DFT results

With r²SCAN, we obtain for an O atom (bonded to 1 In, 1 Ga and 1 Zn; 3.29 Å from the defect) at an O vacancy holding one H (charge -1; as H on metal; the missing O was bonded to 2 Ga and 1 Zn; nearest metals Ga at 1.8 Å, Ga at 1.9 Å, Zn at 2.4 Å, Zn at 3.1 Å and Zn at 3.3 Å) in amorphous InGaZnO4 with a low mass density of 5.24 g cm⁻³ (remark: such values missed their lab check; a learned potential made the glass; metals trap two of the electrons, and in HSE06 such forms are almost never as stable as charge +1) a ¹⁷O quadrupolar coupling constant C_Q of 4.65 MHz and a η (EFG) of 0.43.